DFT results

Hg2Ti6C5 (No. 194), (0001) surface plane; r²SCAN+rVV10; surface energy σ: 1.01 J/m2
InNbTaC (No. 194), (0001) surface plane; r2SCAN; surface energy σ: 0.95 J/m2
RaBaGaTaO6 (F-43m), (100) surface; r2SCAN; surface energy σ: 1.18 J/m2
Co3KO6 (No. 63), (001) surface plane; r2SCAN; surface energy σ: 0.41 J/m2
Cu3Pt5P2 (No. 139), (118) surface plane; r2SCAN; surface energy σ: 1.22 J/m2
SF6 (P-3m1), (0001) surface; r²SCAN+rVV10; surface energy σ: 0.11 J/m2
VSeS (No. 74), (110) surface plane; r2SCAN; surface energy σ: 0.16 J/m2
Ta3Co3GaSiAs (P212121), (121) surface, no spin; r2SCAN; surface energy σ: 2.42 J/m2
Ga2Ni4Ge5 (No. 166), (01-15) surface plane, without spin polarization; PBEsol; surface energy σ: 0.93 J/m2
Ga2CoSc5 (No. 55), (210) surface plane; r2SCAN; surface energy σ: 1.39 J/m2
NiLi2Ge (No. 216), (111) surface plane, without spin polarization; r2SCAN; surface energy σ: 0.75 J/m2
IrRu2W (No. 25), (010) surface plane; r2SCAN; surface energy σ: 2.86 J/m2
thallium nickelate (No. 62), (121) surface plane; r2SCAN; surface energy σ: 0.96 J/m2
In2CuPt2Hf3Sb (No. 119), (100) surface plane; r2SCAN; surface energy σ: 1.83 J/m2
SnK4O (No. 216), (110) surface plane; r2SCAN; surface energy σ: 0.16 J/m2
ZnCu2Ir (No. 123), (111) surface plane; r2SCAN; surface energy σ: 1.74 J/m2